{"formula": "Hf4GeC2As", "sg": "P-6m2", "xc": "r²SCAN", "unscreened plasma energy of free electrons [eV]": 3.64, "least unscreened plasma energy over polarisations [eV]": 2.19, "lowest plasmon [eV]": 20.13, "plasmonic quality −ε1/ε2 at 633 nm": 0.07, "sunlight absorbed by an opaque piece [%]": 47, "daylight through a 10 nm film [%]": 30}
{"formula": "Y₃NiHg₂In₃", "sg": "No. 189", "xc": "r²SCAN", "interband ε2 (0.5 eV)": 67, "interband ε2 (0.75 eV)": 33, "interband ε2 (1 eV)": 28, "interband ε2 (1.25 eV)": 31, "interband ε2 (1.5 eV)": 28, "interband ε2 (2 eV)": 14}
{"formula": "monocalcium silicate", "sg": "No. 11", "xc": "r²SCAN", "bulk modulus [GPa]": 96, "experiment": "CaSiO3 (perovskite, Pm-3m): bulk modulus = 232 GPa (298 K, isothermal)"}
{"formula": "Nb₄Al₂CN", "sg": "No. 164", "xc": "r²SCAN", "field gradient Vzz (Al) [×10²¹ V/m²]": -4.15, "field gradient's asymmetry (Al)": 0.00, "quadrupole coupling size (Al) [MHz]": 14.7, "highest NQR line (Al) [MHz]": 4.41, "field gradient Vzz (C) [×10²¹ V/m²]": 0.27, "field gradient's asymmetry (C)": 0.00}
{"formula": "Pd₄Pt₄Zn", "sg": "No. 139", "xc": "r²SCAN", "quadrupole coupling size (Zn) [MHz]": 2.51, "highest NQR line (Zn) [MHz]": 0.753}
{"formula": "Pd6SnBi", "sg": "P4/mmm", "xc": "r²SCAN", "interband ε2 (3 eV)": 12, "interband ε2 (5 eV)": 6.9}
{"formula": "Sr₆PdSb₂", "sg": "No. 189", "xc": "r2SCAN+rVV10", "states at the Fermi level [per eV per atom]": 0.40}
{"formula": "Y₃RhAg", "sg": "No. 12", "xc": "r²SCAN", "volume [Å³/atom]": 24.6}
{"formula": "Sc₅CSe₅", "sg": "No. 12", "xc": "r²SCAN", "resistivity times mean free path along worst axis [×10⁻¹⁶ Ω m²]": 42.7}
{"formula": "Zr₆CN₃", "sg": "No. 146", "xc": "r²SCAN", "elastic constant (C15) [GPa]": 7.4}
{"formula": "Ba₂Cu(BO₃)₂", "sg": "No. 12", "xc": "r²SCAN", "gap slope with pressure [meV/GPa]": 11.8, "computed gap slope with log volume [eV]": -0.66, "computed least direct gap slope with log volume [eV]": -0.59, "log moment slope with log volume": -0.02, "hydrostatic bulk modulus [GPa]": 56.2}
{"formula": "Cu₆GaSi", "sg": "No. 25", "xc": "r²SCAN", "plasma frequency [eV]": 7.12, "rms Fermi velocity [×10⁵ m/s]": 8.97, "resistivity times mean free path [×10⁻¹⁶ Ω m²]": 9.18, "lowest plasma frequency [eV]": 6.46, "highest plasma frequency [eV]": 8.21, "resistivity times mean free path along best axis [×10⁻¹⁶ Ω m²]": 7.36}
{"formula": "CsLiZn2Cl6", "sg": "C2/c", "xc": "HSE06", "computed band gap [eV]": 5.61}
{"formula": "SrCa₃Ti₄O₁₂", "sg": "No. 6", "xc": "r2SCAN+SOC", "r2SCAN gap with the coupling [eV]": 2.73}
{"formula": "Fe₆GaAl₅", "sg": "No. 65", "xc": "r²SCAN", "field gradient Vzz (Ga) [×10²¹ V/m²]": -2.38, "field gradient's asymmetry (Ga)": 0.27, "quadrupole coupling size (Ga) [MHz]": 9.84, "highest NQR line (Ga) [MHz]": 4.98}
{"formula": "Ba₅Ge₃", "sg": "No. 130", "xc": "r²SCAN", "states at the Fermi level per eV per atom of its element (Ba 5d)": 0.13, "states at the Fermi level per eV per atom of its element (Ge 4s)": 0.012, "states at the Fermi level per eV per atom of its element (Ge 4p)": 0.15}